Simulation summary

N vacancy with added H and F near the interface of Al2O3 on GaN(0001), 1.5 Å into the GaN from interface 1, the Ga face, (0001), of GaN against Al2O3 / HSE06 (remark: one site in one model; one charge is only metastable; this method missed its lab check) / transition level above valence band of GaN (+1/0) 3.54 eV / transition level above valence band of GaN (-1/-2) 3.74 eV
near-interface H interstitial at HfO₂ on GaN(0001), 5.1 Å into the GaN from interface 2, the N face, (000-1), of GaN against HfO2, bonded to 1 N at charge +1, bonded to 3 Ga at charge -1 / TASK (remark: one site in one model; one charge is only metastable; the same calculation in HSE06 missed its lab check) / transition level above valence band of GaN (+1/0) 3.87 eV
interstitial O near the SiO₂/GaN interfaces on both polar faces, 5.1 Å into the GaN from interface 2, the N face, (000-1), of GaN against SiO2, bonded to 4 Ga at charge +2, bonded to 3 Ga at charge -2 / r2SCAN (remark: one site in one model; one charge is only metastable; the same calculation in HSE06 missed its lab check) / transition level above valence band of GaN (0/-1) 2.70 eV
substitutional F on the N site near the interface of Si₃N₄ on the polar faces of GaN, 6.1 Å into the GaN from interface 1, the Ga face, (0001), of GaN against Si3N4 / TASK (remark: one site in one model; a metastable level in HSE06; the same calculation in HSE06 missed its lab check) / transition level above valence band of GaN (+2/+1) 2.69 eV / transition level above valence band of GaN (+1/0) 1.95 eV